Simulation summary

[r2SCAN meta-GGA] NpAsP [P4/nmm]: nearest neighbours (As–As) = 2.76 Å, nearest neighbours (Np–P) = 2.80 Å
[r2SCAN+rVV10] monoclinic Bi2Sn6Sr [C2/m]: nearest neighbours (Sn–Sn) = 2.94 Å, nearest neighbours (Sn–Bi) = 3.02 Å, nearest neighbours (Sr–Sn) = 3.42 Å
[r2SCAN+rVV10] tetragonal C9H8N4 [P42/n]: nearest neighbours (C–H) = 1.09 Å, nearest neighbours (C–N) = 1.17 Å, nearest neighbours (C–C) = 1.54 Å
[r2SCAN meta-GGA] monoclinic GaZn2Pt [C2/m]: nearest neighbours (Pt–Zn) = 2.49 Å, nearest neighbours (Pt–Ga) = 2.57 Å
[r2SCAN meta-GGA] BaCu2BSe4 [I-42m]: nearest neighbours (B–Se) = 2.06 Å, nearest neighbours (Cu–Se) = 2.52 Å, nearest neighbours (Ba–Se) = 3.15 Å
[r2SCAN+U] Mn3OF5 [P1]: nearest neighbours (Mn–O) = 1.88 Å, nearest neighbours (Mn–F) = 2.00 Å
[r2SCAN+rVV10] tetragonal Ca2BaSbAs [P4mm]: nearest neighbours (Ca–As) = 2.81 Å, nearest neighbours (Ba–As) = 3.11 Å, nearest neighbours (Ca–Sb) = 3.25 Å
[r2SCAN meta-GGA] hexagonal SnGaZr4N2 [P-6m2]: nearest neighbours (Zr–N) = 2.26 Å, nearest neighbours (Zr–Ga) = 2.92 Å, nearest neighbours (Zr–Sn) = 3.06 Å
[r2SCAN+U+rVV10] CsCdMn2Br8 [P-3]: nearest neighbours (Mn–Br) = 2.45 Å, nearest neighbours (Cd–Br) = 2.76 Å, nearest neighbours (Cs–Br) = 3.83 Å
[r2SCAN meta-GGA] K2LiRh3F12 [R-3m]: nearest neighbours (Rh–F) = 1.96 Å, nearest neighbours (Li–F) = 2.00 Å, nearest neighbours (K–F) = 2.79 Å
[r2SCAN meta-GGA] monoclinic Pd2Ni2Ti2ZrAs4 [Pm]: nearest neighbours (Ni–As) = 2.30 Å, nearest neighbours (Pd–As) = 2.47 Å, nearest neighbours (Ti–As) = 2.61 Å, nearest neighbours (Zr–As) = 2.66 Å
[r2SCAN meta-GGA] tetragonal Bi4NbTi4 [I4/m]: nearest neighbours (Ti–Bi) = 2.87 Å, nearest neighbours (Ti–Nb) = 2.92 Å
[r2SCAN meta-GGA] Zr2NiAsP [P63/mmc]: nearest neighbours (Ni–P) = 2.19 Å, nearest neighbours (Zr–As) = 2.69 Å
[r2SCAN meta-GGA] tetragonal Au2PbF8 [I422]: nearest neighbours (Au–F) = 1.94 Å, nearest neighbours (Pb–F) = 2.54 Å
[r2SCAN meta-GGA] hexagonal Rh3GdSi2 [P6/mmm]: nearest neighbours (Rh–Si) = 2.42 Å, nearest neighbours (Gd–Si) = 3.19 Å
[r2SCAN meta-GGA] LaV4Fe8 [I4/mmm]: nearest neighbours (Fe–Fe) = 2.38 Å, nearest neighbours (V–V) = 2.45 Å, nearest neighbours (La–Fe) = 3.13 Å
[r2SCAN meta-GGA] SrMg5Sn3 [Cmcm]: nearest neighbours (Mg–Sn) = 2.85 Å, nearest neighbours (Mg–Mg) = 3.00 Å, nearest neighbours (Sr–Sn) = 3.49 Å
[r2SCAN+rVV10] monoclinic MgSiSe3 [P21/c]: nearest neighbours (Si–Se) = 2.23 Å, nearest neighbours (Mg–Se) = 2.60 Å
[r2SCAN meta-GGA] Ta2Nb2C3 [C2/m]: nearest neighbours (Ta–C) = 2.15 Å, nearest neighbours (Nb–C) = 2.17 Å
[r2SCAN meta-GGA] tetragonal Ir5W4V [P4/mmm]: nearest neighbours (V–Ir) = 2.67 Å, nearest neighbours (W–Ir) = 2.75 Å, nearest neighbours (Ir–Ir) = 2.76 Å, nearest neighbours (W–W) = 2.76 Å
[r2SCAN meta-GGA] tetragonal Pd7ScGe2 [I4/mmm]: nearest neighbours (Pd–Ge) = 2.48 Å, nearest neighbours (Pd–Pd) = 2.83 Å, nearest neighbours (Sc–Pd) = 2.83 Å
[r2SCAN+rVV10] monoclinic C4H14Cl2NO8Sm [P21]: nearest neighbours (H–O) = 0.97 Å, nearest neighbours (N–H) = 1.03 Å, nearest neighbours (H–C) = 1.09 Å, nearest neighbours (C–O) = 1.25 Å, nearest neighbours (H–Cl) = 2.02 Å, nearest neighbours (Sm–O) = 2.34 Å
[r2SCAN meta-GGA] Sr2Pd2Au [Immm]: nearest neighbours (Pd–Pd) = 2.75 Å, nearest neighbours (Pd–Au) = 2.78 Å, nearest neighbours (Sr–Pd) = 3.08 Å
[r2SCAN+rVV10] C16H15NOS [P1]: nearest neighbours (C–H) = 1.08 Å, nearest neighbours (C–O) = 1.23 Å, nearest neighbours (C–C) = 1.35 Å, nearest neighbours (C–N) = 1.44 Å, nearest neighbours (C–S) = 1.71 Å
[r2SCAN meta-GGA] Ba3Sr2In2 [R-3m]: nearest neighbours (Sr–In) = 3.46 Å, nearest neighbours (Ba–In) = 3.69 Å, nearest neighbours (Ba–Sr) = 3.84 Å
[r2SCAN+rVV10] orthorhombic Y3As2 [Pnma]: nearest neighbours (Y–As) = 2.85 Å
[r2SCAN+rVV10] monoclinic UInS4 [P2/m]: nearest neighbours (U–S) = 2.61 Å, nearest neighbours (In–S) = 2.64 Å
[r2SCAN meta-GGA] hexagonal GaFe3Zr2 [P63/mmc]: nearest neighbours (Fe–Fe) = 2.45 Å, nearest neighbours (Fe–Ga) = 2.55 Å, nearest neighbours (Zr–Fe) = 2.95 Å
[r2SCAN+U] triclinic Cu4Ag2F9 [P-1]: nearest neighbours (Cu–F) = 1.87 Å, nearest neighbours (Ag–F) = 2.30 Å
[r2SCAN+U] triclinic Li5Fe2C2O14P2 [P1]: nearest neighbours (C–O) = 1.25 Å, nearest neighbours (P–O) = 1.52 Å, nearest neighbours (Li–O) = 1.90 Å, nearest neighbours (Fe–O) = 1.97 Å
[r2SCAN+rVV10] CsTiPSe5 [P-1]: nearest neighbours (P–Se) = 2.14 Å, nearest neighbours (Ti–Se) = 2.44 Å, nearest neighbours (Cs–Se) = 3.60 Å
[r2SCAN meta-GGA] tetragonal Pu2K3O7 [I4/mmm]: nearest neighbours (Pu–O) = 1.93 Å, nearest neighbours (K–O) = 2.69 Å